Co1 Ge2 Ir1 (Pmc21, orthorhombic)
functional: r2SCAN meta-GGA
E_f: -0.19 eV per atom

Al5 As2 P1 Sb2 (Imm2, orthorhombic)
functional: DFT (PBEsol)
E_f: -0.29 eV per atom

Ga2 Mg1 O6 Si1 (R3, rhombohedral)
functional: DFT (PBEsol)
E_f: -2.35 eV per atom

ZrCo3Al2 (P4/mmm)
functional: rVV10
remark: doubtful: it includes the strain energy of another functional's geometry
E_f: -0.46 eV per atom

ordered GaP0.8Sb0.2 (R3m, rhombohedral)
functional: r2SCAN+rVV10
E_f: -0.40 eV per atom

B1 Hg2 (P-3m1, trigonal)
functional: OFR2
E_f: 0.35 eV per atom

O4 W1 Y1 (Cmmm, orthorhombic)
functional: DFT (PBEsol)
E_f: -2.66 eV per atom

ordered Mo0.5W0.5F5 (P-1, triclinic)
functional: r2SCAN+rVV10
E_f: -2.69 eV per atom